DFT results

Calculations on an In atom (with a share of the trapped electrons; neighbours O at 2.17, 2.21, 2.25 and 2.44 Å; nearest metal Ga at 3.18 Å; 4.09 Å from the defect) at interstitial H (charge -1; as a hydroxyl; nearest metals Ga at 2.2 Å, Zn at 2.3 Å, In at 2.4 Å, In at 3.0 Å and In at 3.0 Å) in amorphous indium gallium zinc oxide with an atomic ratio of In:Ga:Zn = 2:1:1 with LAK ΔSCF on r2SCAN geometries (remark: not checked against measurements; a learned potential made the glass; it may ionize in a larger cell; metals trap two of the electrons, and in HSE06 such forms are almost never as stable as charge +1; without the cell's charged background, about 0.2 eV higher per unit of positive charge) yield an In 3d XPS binding energy shift vs. the mean over In atoms in the defect-free film of -0.96 eV.
Calculations on an In atom (with a share of the trapped electrons; neighbours O at 2.06, 2.13 and 2.15 Å; nearest metal In at 2.84 Å; 3.14 Å from the defect) at interstitial H (charge -1; as a hydroxyl; nearest metals Zn at 2.5 Å, Zn at 2.6 Å, In at 2.7 Å, In at 2.8 Å and In at 3.1 Å) in amorphous In-Ga-Zn oxide (In:Ga:Zn = 1:3:6) with LAK ΔSCF on r2SCAN geometries (remark: not checked against measurements; a learned potential made the glass; metals trap two of the electrons, and in HSE06 such forms are almost never as stable as charge +1; without the cell's charged background, about 0.2 eV higher per unit of positive charge) yield an In 3d XPS binding energy shift vs. the mean over In atoms in the defect-free film of -0.18 eV.
Calculations on an In atom (neighbours O at 2.07, 2.12, 2.23, 2.39 and 2.39 Å; H at 1.77 Å; nearest metal In at 3.12 Å; 1.77 Å from the defect) at an O vacancy holding two H (charge 0; as two H on metals; the missing O was bonded to 3 In and 1 Ga; nearest metals In at 2.1 Å, Ga at 2.2 Å, In at 2.4 Å, In at 2.4 Å and Ga at 3.7 Å) in amorphous In-Ga-Zn oxide (In:Ga:Zn = 3:2:1) with r2SCAN ΔSCF (remark: not checked against measurements; a learned potential made the glass) yield an In 3d XPS binding energy shift vs. the mean over In atoms in the defect-free film of -0.19 eV.
Calculations on an In atom (neighbours O at 2.06, 2.09, 2.20, 2.25, 2.30 and 2.31 Å; nearest metal Zn at 2.85 Å) in amorphous ternary oxide containing indium and zinc in a mole ratio of 1 to 5 (defect-free quenched configuration #3) with LAK ΔSCF on r2SCAN geometries (remark: not checked against measurements; a learned potential made the glass) yield an In 3d XPS binding energy shift vs. the mean over In atoms in the defect-free film of -0.36 eV.
Calculations on an In atom (with a share of the trapped electrons; neighbours O at 2.15, 2.20, 2.25 and 2.29 Å; nearest metal In at 2.90 Å; 2.04 Å from the defect) at an O vacancy holding one H (charge -1; as H on metal; the missing O was bonded to 4 In; nearest metals In at 1.6 Å, In at 2.0 Å, In at 2.3 Å, In at 2.7 Å and In at 3.8 Å) in amorphous In-Ga-Zn oxide (In:Ga:Zn = 4:1:1) with r2SCAN ΔSCF (remark: not checked against measurements; a learned potential made the glass; it may ionize in a larger cell; metals trap two of the electrons, and in HSE06 such forms are almost never as stable as charge +1; without the cell's charged background, about 0.2 eV higher per unit of positive charge) yield an In 3d XPS binding energy shift vs. the mean over In atoms in the defect-free film of -0.23 eV.
With HSE06 ΔSCF on r2SCAN geometries, we obtain for the nearest metal to an H on metal at an O vacancy holding two H (charge 0) in amorphous In-Ga oxide (In:Ga = 3:1) (remark: not checked against measurements; a learned potential made the glass) a ΔE_B(In 3d) relative to the In average in the defect-free film (mean of 7 sites where the atom is In) of -0.12 eV, a minimum In 3d core-level shift (CLS) across 7 In sites, referenced to the mean In binding energy in the defect-free film of -0.39 eV, a ΔBE(In 3d) relative to the In mean in the defect-free film (max of 7 In sites) of 0.16 eV and an In 3d binding energy shift scatter (1σ, 7 sites where the selected atom is In) of 0.25 eV.
Calculations on an In atom (bonded to 4 O at 2.02 to 2.11 Å; 2.4 Å from the defect's centre; 3.8 Å into the amorphous InGaZn4O7 from the interface) at an O vacancy (charge +2; 5.5 Å into the amorphous InGaZn4O7 from the interface) in a stack of non-crystalline HfO₂ layer over a non-crystalline InGaZn₄O₇ underlayer with HSE06 ΔSCF (remark: atoms' shifts narrowly missed their lab check; one small model of the interface; includes a wider rearrangement of the stack) yield a ΔE_B(In 3d) referenced to the average line position inside the a-InGaZn₄O₇ layer without the defect of 0.68 eV.
With LAK ΔSCF on r2SCAN geometries, we obtain for an In atom (neighbours O at 2.12, 2.15, 2.19, 2.21, 2.32 and 2.37 Å; nearest metal Zn at 2.99 Å) in amorphous ternary oxide containing indium and zinc in a mole ratio of 5 to 1 (defect-free quenched configuration #4) (remark: not checked against measurements; a learned potential made the glass) an In 3d XPS binding energy shift vs. the mean over In atoms in the defect-free film of 0.11 eV.
Calculations on an In atom (neighbours O at 2.11, 2.15, 2.16, 2.17, 2.18 and 2.32 Å; nearest metal In at 2.95 Å; 2.38 Å from the defect) at interstitial H (charge +1; as a hydroxyl; nearest metals In at 2.4 Å, In at 2.7 Å, In at 2.7 Å, In at 2.8 Å and In at 2.8 Å) in In₂O₃ (amorphous) with LAK ΔSCF on r2SCAN geometries (remark: not checked against measurements; a learned potential made the glass; without the cell's charged background, about 0.2 eV higher per unit of positive charge) yield an In 3d XPS binding energy shift vs. the mean over In atoms in the defect-free film of -0.11 eV.
With HSE06 ΔSCF on r2SCAN geometries, we obtain for an In atom (with a share of the trapped electrons; neighbours O at 2.12, 2.23, 2.26, 2.26 and 2.45 Å; nearest metal In at 3.04 Å; 2.0 Å from the defect) at an O vacancy (charge 0; the missing O was bonded to 2 In and 2 Zn; nearest metals In at 1.5 Å, In at 2.0 Å, Zn at 2.5 Å, Zn at 2.9 Å and Zn at 3.0 Å) in amorphous ternary oxide containing indium and zinc in a mole ratio of 1 to 3 (remark: not checked against measurements; a learned potential made the glass; includes a lasting rearrangement of the glass) an In 3d XPS binding energy shift vs. the mean over In atoms in the defect-free film of -0.28 eV.
With r2SCAN ΔSCF, we obtain for an In atom (with a share of the trapped electrons; neighbours O at 2.09, 2.24, 2.32, 2.36 and 2.43 Å; nearest metal Ga at 2.66 Å; 1.85 Å from the defect) at an O vacancy (charge 0; the missing O was bonded to 2 In and 2 Ga; nearest metals Ga at 1.6 Å, In at 1.8 Å, In at 2.5 Å, Ga at 2.8 Å and Zn at 2.9 Å) in amorphous indium gallium zinc oxide with an atomic ratio of In:Ga:Zn = 2:3:1 (remark: not checked against measurements; a learned potential made the glass) an In 3d XPS binding energy shift vs. the mean over In atoms in the defect-free film of -0.08 eV.
Calculations on an In atom (with a share of the trapped electrons; neighbours O at 2.12, 2.18 and 2.50 Å; nearest metal Zn at 2.68 Å; 3.03 Å from the defect) at an O vacancy holding one H (charge -1; as H on metal; the missing O was bonded to 2 In and 2 Zn; nearest metals Zn at 1.9 Å, In at 2.1 Å, Zn at 2.7 Å, In at 3.0 Å and Ga at 3.2 Å) in amorphous indium gallium zinc oxide with an atomic ratio of In:Ga:Zn = 1:1:2 with r2SCAN ΔSCF (remark: not checked against measurements; a learned potential made the glass; metals trap two of the electrons, and in HSE06 such forms are almost never as stable as charge +1; without the cell's charged background, about 0.2 eV higher per unit of positive charge) yield an In 3d XPS binding energy shift vs. the mean over In atoms in the defect-free film of 0.09 eV.
Calculations on an In atom (with a share of the trapped electrons; neighbours O at 2.12, 2.15, 2.28 and 2.56 Å; nearest metal In at 2.97 Å; 4.5 Å from the defect) at interstitial H (charge -1; as a hydroxyl; nearest metals Zn at 2.5 Å, Zn at 2.6 Å, In at 2.7 Å, In at 2.8 Å and In at 2.9 Å) in amorphous ternary oxide containing indium and zinc in a mole ratio of 2 to 1 with LAK ΔSCF on r2SCAN geometries (remark: not checked against measurements; a learned potential made the glass; metals trap two of the electrons, and in HSE06 such forms are almost never as stable as charge +1; includes a lasting rearrangement of the glass; without the cell's charged background, about 0.2 eV higher per unit of positive charge) yield an In 3d XPS binding energy shift vs. the mean over In atoms in the defect-free film of 0.16 eV.
Calculations on an In atom (neighbours O at 2.04, 2.08, 2.10 and 2.12 Å; nearest metal Zn at 3.16 Å; 3.95 Å from the defect) at an O vacancy (charge +2; the missing O was bonded to 3 Ga; nearest metals Ga at 1.6 Å, Ga at 2.1 Å, Ga at 2.7 Å, Ga at 2.7 Å and In at 3.2 Å) in amorphous InGaZnO4 (cooled at 3 K/ps) with LAK ΔSCF on r2SCAN geometries (remark: not checked against measurements; a learned potential made the glass; includes a lasting rearrangement of the glass; without the cell's charged background, about 0.2 eV higher per unit of positive charge) yield an In 3d XPS binding energy shift vs. the mean over In atoms in the defect-free film of 0.28 eV.
With LAK ΔSCF on r2SCAN geometries, we obtain for an In atom (with a share of the trapped electrons; neighbours O at 2.10, 2.21, 2.23 and 2.56 Å; nearest metal Zn at 2.57 Å; 2.73 Å from the defect) at interstitial H (charge -1; as a hydroxyl; nearest metals Zn at 2.4 Å, Zn at 2.4 Å, Zn at 2.4 Å, Ga at 2.6 Å and In at 2.7 Å) in amorphous indium gallium zinc oxide with an atomic ratio of In:Ga:Zn = 1:3:2 (remark: not checked against measurements; a learned potential made the glass; metals trap two of the electrons, and in HSE06 such forms are almost never as stable as charge +1; includes a lasting rearrangement of the glass; without the cell's charged background, about 0.2 eV higher per unit of positive charge) an In 3d XPS binding energy shift vs. the mean over In atoms in the defect-free film of -0.86 eV.
Calculations on the nearest metal to an H on metal at interstitial H (charge -1) in amorphous In-Ga oxide (In:Ga = 1:1) with r2SCAN ΔSCF (remark: not checked against measurements; a learned potential made the glass; without the cell's charged background, about 0.2 eV higher per unit of positive charge; some sites include a lasting rearrangement of the glass; most sites probably have a lower form) yield a minimum In 3d core-level shift (CLS) across 12 In sites, referenced to the mean In binding energy in the defect-free film of -0.77 eV, a ΔBE(In 3d) relative to the In mean in the defect-free film (max of 12 In sites) of 0.34 eV, an average In 3d binding energy of the 4 sites bonded to 4 O and 1 H minus the average for In in the defect-free film of -0.12 eV and an average In 3d binding energy of the 6 sites bonded to 5 O and 1 H minus the average for In in the defect-free film of -0.46 eV.
With HSE06 ΔSCF on r2SCAN geometries, we obtain for an In atom (with a share of the trapped electrons; neighbours O at 2.14, 2.18, 2.25 and 2.31 Å; nearest metal Ga at 2.71 Å; 1.82 Å from the defect) at an O vacancy (charge 0; the missing O was bonded to 1 In and 2 Ga; nearest metals Ga at 1.7 Å, In at 1.8 Å, Ga at 2.4 Å, Ga at 3.4 Å and Ga at 3.4 Å) in amorphous ternary oxide containing indium and gallium in a mole ratio of 1 to 2 (remark: not checked against measurements; a learned potential made the glass; it may ionize in a larger cell) an In 3d XPS binding energy shift vs. the mean over In atoms in the defect-free film of -1.26 eV.
Calculations on an In atom (neighbours O at 2.17, 2.20, 2.21, 2.29 and 2.31 Å; H at 1.81 Å; nearest metal In at 3.36 Å; 1.81 Å from the defect) at interstitial H (charge -1; as H on metal; nearest metals In at 1.8 Å, In at 2.6 Å, In at 2.9 Å, In at 3.0 Å and In at 3.1 Å) in amorphous indium gallium zinc oxide with an atomic ratio of In:Ga:Zn = 10:1:1 with LAK ΔSCF on r2SCAN geometries (remark: not checked against measurements; a learned potential made the glass; the structure isn't a minimum in HSE06; usually not the lowest form at this charge; without the cell's charged background, about 0.2 eV higher per unit of positive charge) yield an In 3d XPS binding energy shift vs. the mean over In atoms in the defect-free film of -0.42 eV.
With r2SCAN ΔSCF, we obtain for an In atom (with a share of the trapped electrons; neighbours O at 2.14, 2.16, 2.24 and 2.30 Å; nearest metal In at 2.91 Å; 1.85 Å from the defect) at an O vacancy with one H 3.4 Å away (charge -1; as H on metal; the missing O was bonded to 2 In, 1 Ga and 1 Zn; the metals nearest to the vacant site are In at 1.9 Å, In at 1.9 Å, In at 2.5 Å, Zn at 2.5 Å and Ga at 3.3 Å) in amorphous In-Ga-Zn oxide (In:Ga:Zn = 3:1:1) (remark: not checked against measurements; a learned potential made the glass; metals trap two of the electrons, and in HSE06 such forms are almost never as stable as charge +1; without the cell's charged background, about 0.2 eV higher per unit of positive charge) an In 3d XPS binding energy shift vs. the mean over In atoms in the defect-free film of -0.26 eV.
Calculations on an In atom (neighbours O at 2.09, 2.13, 2.20, 2.25, 2.27 and 2.32 Å; nearest metal Zn at 2.95 Å) in amorphous ternary oxide containing indium and zinc in a mole ratio of 1 to 2 (defect-free quenched configuration #5) with r2SCAN ΔSCF (remark: not checked against measurements; a learned potential made the glass) yield an In 3d XPS binding energy shift vs. the mean over In atoms in the defect-free film of -0.19 eV.
With r2SCAN ΔSCF on HSE06 geometries, we obtain for an In atom (bonded to 5 O at 2.11 to 2.25 Å; 2.4 Å from the defect's centre; 0.1 Å into the amorphous In3GaZn2O8 from the interface) at an O vacancy (charge +2; 0.7 Å into the amorphous In3GaZn2O8 from the interface) in a stack of amorphous HfO2 on amorphous In3GaZn2O8 (remark: atoms' shifts narrowly missed their lab check; one small model of the interface; not converged with the cell's size) an In 3d BE shift vs. the same atom without the defect of 0.62 eV.
With LAK ΔSCF on r2SCAN geometries, we obtain for an In atom (neighbours O at 2.07, 2.11, 2.12, 2.22 and 2.52 Å; nearest metal Zn at 3.02 Å; 3.57 Å from the defect) at an O vacancy (charge +2; the missing O was bonded to 3 In and 1 Zn; nearest metals In at 2.1 Å, In at 2.4 Å, In at 2.7 Å, Zn at 2.8 Å and Zn at 3.4 Å) in amorphous In-Ga-Zn oxide (In:Ga:Zn = 2:1:3) (remark: not checked against measurements; a learned potential made the glass; includes a lasting rearrangement of the glass; without the cell's charged background, about 0.2 eV higher per unit of positive charge) an In 3d XPS binding energy shift vs. the mean over In atoms in the defect-free film of 0.47 eV.
With LAK ΔSCF on r2SCAN geometries, we obtain for an In atom (neighbours O at 2.03, 2.15, 2.19 and 2.25 Å; H at 1.78 Å; nearest metal Zn at 3.00 Å; 1.78 Å from the defect) at an O vacancy holding two H (charge 0; as two H on metals; the missing O was bonded to 1 In, 1 Ga and 2 Zn; nearest metals Ga at 1.8 Å, Zn at 2.1 Å, In at 2.4 Å, Zn at 2.6 Å and Ga at 3.3 Å) in amorphous In-Ga-Zn oxide (In:Ga:Zn = 1:1:4) (remark: not checked against measurements; a learned potential made the glass) an In 3d XPS binding energy shift vs. the mean over In atoms in the defect-free film of 0.12 eV.
With PBEsol ΔSCF on HSE06 geometries, we obtain for an In atom (bonded to 4 O at 2.02 to 2.14 Å and 1 F at 2.10 Å; bonded to the added F; 2.7 Å into the amorphous InGaZn4O7 from the interface) at an O vacancy with added F (charge +1; 1.0 Å into the amorphous InGaZn4O7 from the interface) in a stack of non-crystalline Al₂O₃ layer over a non-crystalline InGaZn₄O₇ underlayer (remark: atoms' shifts narrowly missed their lab check; one small model of the interface; includes a wider rearrangement of the stack) a ΔE_B(In 3d) referenced to the average line position inside the a-InGaZn₄O₇ layer without the defect of 0.50 eV, an In 3d core-level shift in the initial-state approximation, relative to the average for atoms inside the amorphous InGaZn₄O₇ in the absence of the defect of 0.43 eV and a screening contribution to the In 3d binding-energy shift with respect to the average inside the a-InGaZn₄O₇ without the defect of 0.07 eV.
Calculations on an In atom (with a share of the trapped electrons; neighbours O at 2.19, 2.22, 2.23, 2.37 and 2.49 Å; nearest metal Zn at 2.61 Å; 3.01 Å from the defect) at interstitial H (charge -1; as a hydroxyl; nearest metals Ga at 2.2 Å, Ga at 2.7 Å, Ga at 2.7 Å, Ga at 2.8 Å and In at 3.0 Å) in amorphous In-Ga-Zn oxide (In:Ga:Zn = 1:4:1) with r2SCAN ΔSCF (remark: not checked against measurements; a learned potential made the glass; metals trap two of the electrons, and in HSE06 such forms are almost never as stable as charge +1; includes a lasting rearrangement of the glass; without the cell's charged background, about 0.2 eV higher per unit of positive charge) yield an In 3d XPS binding energy shift vs. the mean over In atoms in the defect-free film of -0.81 eV.
With r2SCAN ΔSCF on HSE06 geometries, we obtain for an In atom (bonded to 3 O at 2.11 to 2.25 Å and 1 Ga at 2.64 Å; 3.3 Å from the defect's centre; 6.2 Å into the amorphous InGaZnO4 from the other interface) at an O vacancy with added 2 H (charge +2; 5.1 Å into the amorphous InGaZnO4 from the interface) in a stack of non-crystalline HfO₂ layer over a non-crystalline InGaZnO₄ underlayer (remark: atoms' shifts narrowly missed their lab check; one small model of the interface; includes a wider rearrangement of the stack; the passivant doesn't stay bonded at the defect) a ΔE_B(In 3d) referenced to the average line position inside the a-InGaZnO₄ layer without the defect of 0.52 eV.
Calculations on an In vacancy defect complexed with a S-on-As substitution (v_In–S_As) in CuAu-I ordered InGaAs₂ (In and Ga in alternate (001) planes (the real alloy is mostly random), charge -2, atom: In with 1 S at 2.58 Å and 3 As at 2.63 to 2.64 Å, 2.6 Å from the defect) with HSE06 ΔSCF on r2SCAN geometries (remark: such values missed their lab check, which had only other elements; one k-point can split like atoms by about 0.3 eV) yield an In 3d BE shift vs. pristine crystal of -0.07 eV.
Calculations on an In atom (neighbours O at 2.05, 2.13, 2.15, 2.17 and 2.38 Å; nearest metal Zn at 2.79 Å; 3.98 Å from the defect) at interstitial H (charge +1; as a hydroxyl; nearest metals Zn at 2.4 Å, Zn at 2.5 Å, Zn at 2.5 Å, In at 2.6 Å and In at 2.7 Å) in amorphous In-Ga-Zn oxide (In:Ga:Zn = 5:1:3) with r2SCAN ΔSCF (remark: not checked against measurements; a learned potential made the glass; the structure isn't a minimum in HSE06; includes a lasting rearrangement of the glass; without the cell's charged background, about 0.2 eV higher per unit of positive charge) yield an In 3d XPS binding energy shift vs. the mean over In atoms in the defect-free film of 0.23 eV.
With LAK ΔSCF on r2SCAN geometries, we obtain for an In atom (with a share of the trapped electrons; neighbours O at 2.15, 2.17 and 2.41 Å; nearest metal Zn at 2.99 Å; 1.99 Å from the defect) at an O vacancy holding one H (charge -1; as H on metal; the missing O was bonded to 1 In and 3 Zn; nearest metals Zn at 1.7 Å, Zn at 1.9 Å, In at 2.0 Å, Zn at 2.1 Å and Zn at 3.3 Å) in amorphous In-Ga-Zn oxide (In:Ga:Zn = 3:1:2) (remark: not checked against measurements; a learned potential made the glass; it may ionize in a larger cell; metals trap two of the electrons, and in HSE06 such forms are almost never as stable as charge +1; without the cell's charged background, about 0.2 eV higher per unit of positive charge) an In 3d XPS binding energy shift vs. the mean over In atoms in the defect-free film of -0.66 eV.
With r2SCAN ΔSCF, we obtain for an In atom (with a share of the trapped electrons; neighbours O at 2.09, 2.09, 2.20 and 2.47 Å; nearest metal Zn at 2.66 Å; 1.92 Å from the defect) at an O vacancy holding one H (charge -1; as H on metal; the missing O was bonded to 2 In and 2 Zn; nearest metals Zn at 1.8 Å, In at 1.9 Å, In at 1.9 Å, Zn at 2.5 Å and Zn at 3.1 Å) in amorphous indium gallium zinc oxide with an atomic ratio of In:Ga:Zn = 5:1:6 (remark: not checked against measurements; a learned potential made the glass; the structure isn't a minimum in HSE06; metals trap two of the electrons, and in HSE06 such forms are almost never as stable as charge +1; without the cell's charged background, about 0.2 eV higher per unit of positive charge) an In 3d XPS binding energy shift vs. the mean over In atoms in the defect-free film of 0.07 eV.
With r2SCAN ΔSCF, we obtain for an In atom (with a share of the trapped electrons; neighbours O at 2.15, 2.15, 2.23, 2.25 and 2.33 Å; nearest metal In at 3.07 Å; 2.63 Å from the defect) at interstitial H (charge -1; as a hydroxyl; nearest metals In at 2.6 Å, In at 2.6 Å, Ga at 2.8 Å, Ga at 2.9 Å and In at 2.9 Å) in amorphous ternary oxide containing indium and gallium in a mole ratio of 2 to 1 (remark: not checked against measurements; a learned potential made the glass; it may ionize in a larger cell; metals trap two of the electrons, and in HSE06 such forms are almost never as stable as charge +1; includes a lasting rearrangement of the glass; without the cell's charged background, about 0.2 eV higher per unit of positive charge) an In 3d XPS binding energy shift vs. the mean over In atoms in the defect-free film of -0.54 eV.
Calculations on an In atom (with a share of the trapped electrons; neighbours O at 2.17, 2.26, 2.27 and 2.43 Å; nearest metal Zn at 2.80 Å; 1.64 Å from the defect) at an O vacancy (charge 0; the missing O was bonded to 1 In and 2 Zn; nearest metals Zn at 1.6 Å, In at 1.6 Å, Zn at 1.9 Å, Ga at 3.4 Å and Ga at 3.6 Å) in amorphous indium gallium zinc oxide with an atomic ratio of In:Ga:Zn = 1:2:1 with r2SCAN ΔSCF (remark: not checked against measurements; a learned potential made the glass) yield an In 3d XPS binding energy shift vs. the mean over In atoms in the defect-free film of -0.21 eV.